Computed values

| Formula | Space group | Case | Theory | Remark | Magnetic energy difference ΔE vs. the FM-start calculation [meV per Cr atom] |
|---|---|---|---|---|---|
| BaCrF6 (barium chromium fluoride) | Fm-3m, #225 | up-up-down spin configuration | optPBE-vdW | doubtful: the smearing may have much effect on the result | 4.016 |
| intermetallic CrIr5 | Cmmm, #65 | up-up-down spin configuration | PBEsol | - | 53.03 |
| CrNiSi (chromium nickel silicide) | Pnma, #62 | up-up-down-down spin configuration | HSE06 | doubtful: it includes the strain energy of another functional's geometry | 169.1 |
| CrRh3 | Pm-3m | spins tetrahedral | HSE06 | doubtful: it includes the strain energy of another functional's geometry | 209.2 |
| intermetallic CrPd6Zn | P4/mmm, #123 | up-up-down spin configuration | AM05 | doubtful | -31.45 |
| Sc2CrAuC (scandium chromium gold carbide) | Cmmm, #65 | up-up-down spin configuration | LDA | doubtful: it includes the strain energy of another functional's geometry | 7.087 |
| CrB2 (chromium diboride) | Cmmm, #65 | AFM ↑↓↑↓ | LDA | doubtful: it includes the strain energy of another functional's geometry | -7.294 |
| BaCuCrAs2 (barium copper chromium arsenide) | I-4m2, #119 | spin spiral with a rotation angle of 120° | r2SCAN | doubtful | 311.6 |
| CsCrSb2S7 | C2, #5 | up-up-down spin configuration | SCAN0 | doubtful: the differences between the cells may be largely numerical noise or rounding | -0.033 |
| Zr2Ti2CrN5 | Cm | spins up-up-down | HSE06 | doubtful: it includes the strain energy of another functional's geometry | 41.65 |
| CrTi2Te4 (chromium titanium telluride) | C2/m, #12 | up-up-down spin configuration | BEEF-vdW | doubtful | 48.60 |
| CrAlF6 (chromium aluminum fluoride) | P4/mmm, #123 | spin spiral with a rotation angle of 120° | PBEsol+U | doubtful | -18.34 |